First-principles data

Within optB86b-vdW, Pt2Mo-type VNi2(001) surface (11.3 Å thin film) is found to have a density of states within about 0.2 eV of the Fermi level of 1.209 states/eV per atom.
Within DFT (PBEsol), CsCl-type MnRh(110) surface (16.9 Å thin film) is found to have a density of states within about 0.2 eV of the Fermi level of 0.938 states/eV per atom, a spin polarisation near the Fermi level of 53.75 % and a largest spin moment on one atom of 3.725 μB.
Within DFT (PBE), SrNi2Ge2(101) surface (I4/mmm) (11.5 Å thin film) is found to have a density of states within about 0.2 eV of the Fermi level of 0.662 states/eV per atom.
alpha-Zr(10-11) surface (12.1 Å thin film) was studied in DFT (PBEsol), where its density of states within about 0.2 eV of the Fermi level equals 1.405 states/eV per atom.
Within DFT (PBE), Ag2CuSn(100) surface (Pmn21) (9.2 Å thin film) is found to have a density of states within about 0.2 eV of the Fermi level of 0.247 states/eV per atom.
Within DFT-LDA, an isolated sheet of ZrMoS4 (Pmmn) (layer count 2) is found to have a density of states within about 0.2 eV of the Fermi level of 0.624 states/eV per atom.
The (110) surface of AuIn2 (Fm-3m) (9.2 Å film) was studied in DFT (PBEsol) (remark: doubtful), where its density of states within about 0.2 eV of the Fermi level equals 0.397 states/eV per atom.
Within DFT-LDA, the (0001) surface of Zr3CN (R-3) (21.1 Å film) is found to have a density of states within about 0.2 eV of the Fermi level of 0.702 states/eV per atom.
An isolated sheet of CeLaTeI2 (R3m) (layer count 2) was studied in PBE+D3(BJ), where its density of states within about 0.2 eV of the Fermi level equals 1.444 states/eV per atom, its spin polarisation near the Fermi level equals 68.03 % and its largest spin moment on one atom equals 1.066 μB.
Au2Ag(010) surface (Immm) (10.2 Å thin film) was studied in DFT-LDA, where its density of states within about 0.2 eV of the Fermi level equals 0.296 states/eV per atom.
PbBi(110) surface (P4/mmm) (12.5 Å thin film) was studied in DFT (PBE) (remark: doubtful: the k-mesh, or the interpolation on it, may be too coarse), where its density of states within about 0.2 eV of the Fermi level equals 0.603 states/eV per atom.
α-MoSi2(001) surface (I4/mmm) (15.6 Å thin film) was studied in vdW-DF-cx, where its density of states within about 0.2 eV of the Fermi level equals 0.245 states/eV per atom.
Fe4Co(110) surface (I4/m) (13.5 Å thin film) was studied in r2SCAN meta-GGA, where its density of states within about 0.2 eV of the Fermi level equals 0.459 states/eV per atom, its spin polarisation near the Fermi level equals -45.42 % and its largest spin moment on one atom equals 3.167 μB.
The (0001) surface of W4Mo (R-3m) (4.5 Å film) was studied in r2SCAN meta-GGA, where its density of states within about 0.2 eV of the Fermi level equals 0.618 states/eV per atom.
NbC(10-10) surface (P63/mmc) (5.4 Å thin film) was studied in DFT (PBEsol), where its density of states within about 0.2 eV of the Fermi level equals 0.449 states/eV per atom.
Within DFT (PBE), rutile-type RuO2(001) surface (6.2 Å thin film) is found to have a density of states within about 0.2 eV of the Fermi level of 0.610 states/eV per atom.